Compound; Symmetry; System; Theory; Result
wolframite-type ScTaO4; P2/c; Hf substituting for Ta, 25% Hf; r²SCAN; "total spin moment per cell 1 μ_B; maximum local spin moment 0.157 μ_B"
NaAg2Cl3(100) slab; #139; 7.8 Å thin film; HISS; ionisation energy 6.89 eV
RuIr2Cu2Al4; C2; Au substituting for Ru, 1 in 4; r²SCAN; mean density of states in a window of roughly ±0.4 eV centred on E_F 0.544 states/eV per atom
NbRu5Al4(101) slab; #123; 8.9 Å thin film; r2SCAN+D3(BJ)-ATM; vacuum work function 4.02 eV